Calculated properties

According to GGA-PBE, IrCuAl (Pmmm) (remark: doubtful: it includes the strain energy of another functional's geometry) has a formation energy of 0.19 eV/atom.

At the PET-MAD-S 1.6 (machine-learned potential) level, Ba2Na2CS (P-6m2) shows a formation energy of -0.29 eV/atom.

At the PET-OMat-S (machine-learned potential) level, Sn3Si5 (P-43m) shows a formation energy of 0.15 eV/atom.

At the GGA-PBEsol level, HfCoPt2Si4 (Pm) shows a formation energy of -0.63 eV/atom.